DFT results

Compound & Symmetry & System & Functional & Remark & Result \\
\hline
CuZnAs & F-43m & - & PET-OMAD-S (machine-learned potential) & - & compression modulus 95 GPa \\
monoclinic Ga$_{2}$AlNP$_{2}$ & Cm, #8 & neutral P vacancy defect (Vac$_{\mathrm{P}}$) (site 3 of 4), relative to the pure elements, supercell of 36 atoms & SG4 & doubtful: it includes the strain energy of another functional's geometry & E$_{f}$ 0.93 eV \\
trigonal PbMn$_{2}$Cl$_{6}$ & P$\bar{3}$1m, #162 & (11$\bar{2}$0) surface plane, t$_{film}$ = 12.9 Å & r2SCAN meta-GGA & - & surface energy per unit area 0.24 J/m2 \\
trigonal TaW$_{4}$Mo & P$\bar{3}$m1, #164 & (11$\bar{2}$0) surface plane, t$_{film}$ = 11.2 Å & HSE06 hybrid DFT & doubtful: it includes the strain energy of another functional's geometry & surface energy per unit area 3.58 J/m2 \\
Fe2Pt2Ni3 & C2/m & - & GGA-PBEsol & - & minimum nearest-neighbour distance 2.527 Å \\
tetragonal Ba$_{2}$Al$_{7}$Ge & P$\bar{4}$m2, #115 & Al-site Si (Si$_{\mathrm{Al}}$) (site 3 of 5), 1 of 28 replaced & GGA-PBEsol & - & energy of substitution -0.15 eV \\
orthorhombic LaIrIn$_{2}$ & Cmcm, #63 & (001) surface plane, t$_{film}$ = 8.1 Å & rev-vdW-DF2 & - & electron work function 3.93 eV \\
tetragonal Mg$_{2}$CuAlSe$_{4}$ & I$\bar{4}$2m, #121 & Mg-site Fe (Fe$_{\mathrm{Mg}}$), 1 of 8 replaced & GW (G0W0 from r²SCAN) & - & computed max. energy gap near E$_{F}$ 1.385 eV; computed energy of the lowest unoccupied state relative to the highest occupied state 1.385 eV \\
cubic NaBaIrH$_{6}$ & F$\bar{4}$3m, #216 & Ir-site Mn (Mn$_{\mathrm{Ir}}$), 1 of 4 replaced & PBEsol+SOC & - & total spin magnetic moment of the cell 2 Bohr magnetons; highest spin magnetic moment among all atomic sites 2.056 Bohr magnetons; largest magnitude of the atomic orbital moment μ$_{L}$ 0.285 Bohr magnetons \\
tetragonal Fe$_{3}$Co$_{2}$ & P4/mmm, #123 & (110) surface plane, t$_{film}$ = 4.0 Å & GGA-PBEsol & doubtful & spin polarisation of the electronic states near the Fermi level -46.65 % \\
orthorhombic BaCaZnAs$_{2}$ & Cmc2$_{1}$, #36 & (110) surface plane, t$_{film}$ = 8.4 Å & HSE06 hybrid DFT & doubtful: it includes the strain energy of another functional's geometry & surface energy per unit area 0.84 J/m2 \\
GeSbTe$_{3}$ & - & two-dimensional structure & MS0 & - & electronic density of states near the Fermi level (within about 0.4 eV) 0.501 states/eV per atom \\